The point defect Er_Si in β-SiC (-1 charge state, 1 × 10²⁰ defects per cm³, excluding phonon scattering by free carriers) was studied in PBEsol (partly with r²SCAN force constants) + T-matrix and Boltzmann transport (remark: the same calculation in r2SCAN missed its lab check on dopants that give free carriers; the defect's scattering is probably a little low; from a small supercell, whose images affect the defect strongly), where its phonon heat conductivity at a temperature of 200 K equals 188 W/(m K), its phonon heat conductivity at a temperature of 400 K equals 132 W/(m K) and its phonon heat conductivity at a temperature of 600 K equals 101 W/(m K).